Calculated properties

Compound  Space group  Functional  Volume [Å³ per atom]
Cd3HgS2Te2  R3m, rhombohedral  WC  29.6